Simulation summary

monoclinic Au₄Sc₄TeSe₇ (space group Pm, monoclinic) by r2SCAN meta-GGA → m_h* (harmonic average over directions) 0.458 mₑ
monoclinic BiSb₃S₂Se₂Te₂ (space group Cm, monoclinic) by rev-vdW-DF2 → atomic volume 28.6 A^3/atom
monoclinic K₂PuCl₆ (space group C2/m, monoclinic) by LDA+U+SOC → net spin moment 0.39 μB/atom
tetragonal Co₄ZnAl₃ (space group P4/mmm, tetragonal), lattice fixed to that of Co₄ZnGa₃ by PET-OMat-S (machine-learned potential) → elastic tensor component C44 125.1 GPa, Poisson's ratio (Hill) 0.240, polycrystalline longitudinal sound velocity 6.507 km/s, shear sound speed (polycrystalline) 3.805 km/s, Debye temperature (elastic) 549.7 K
rhombohedral InGa₆Sb₅As₂ (space group R3m, rhombohedral), under biaxial strain of +3% in the (0001) plane by DFT (PBEsol) → atomic volume 28.9 A^3/atom
C9H6AuClN3PS3 (space group P-1), at 2 GPa by r2SCAN+D3(BJ) (remark: doubtful: two programs disagree under rVV10) → conduction-band effective mass 4.19 mₑ
orthorhombic Ca₃YNP₂ (space group Immm, orthorhombic) by MACE-MPA-0+D3(BJ) (machine-learned potential) → formation energy per atom -1.29 eV atom⁻¹
WTaCo8Al2 (space group P3m1) by r2SCAN meta-GGA (remark: doubtful) → atomic volume 12.2 A^3/atom
tetragonal Mg₄ZrTaFe₂Rh₈ (space group I4/mmm, tetragonal) by PET-OMat-S (machine-learned potential) → elastic tensor component C44 83.89 GPa, Poisson's ratio (Hill) 0.306, polycrystalline longitudinal sound velocity 5.337 km/s, shear sound speed (polycrystalline) 2.820 km/s, Debye temperature (elastic) 380.1 K
delta-Al₃Ni₂ (space group P3̄m1, trigonal), under +0.75% shear between [11̄00] and [0001] by r2SCAN meta-GGA → average nearest-neighbor distance ⟨d_NN⟩ 2.418 Å, distance from nickel to the closest atom in its first coordination shell 2.416 Å, maximum first-shell bond length around nickel 2.717 Å
NaLiZnTe2 (space group I-4m2) by r2SCAN meta-GGA (remark: without LO-TO splitting) → highest Γ-point phonon frequency 349 1/cm
rhombohedral GaAl₃P₃As (space group R3m, rhombohedral) by GFN1-xTB (tight binding) → atomic volume 21.7 A^3/atom
TaAu3 (space group Pmmn) by HSE06 hybrid DFT → computed bandgap energy 0.00 eV
Ru3Ga (space group Pm-3m) by MVS → DOS within ~0.2 eV of E_F 1.348 states/eV per atom, average electron speed at the Fermi level 2.989 10⁵ m/s
Cs2TaBr6 (space group Fm-3m) by HSE06 hybrid DFT → DOS within ~0.2 eV of E_F 1.122 states/eV per atom, elastic tensor component C44 6.99 GPa
trigonal Nb₂MoS₂Se₄ (space group P3m1, trigonal), [112̄0] axis strained uniaxially by +1.2% by DFT-LDA → DOS within ~0.2 eV of E_F 0.618 states/eV per atom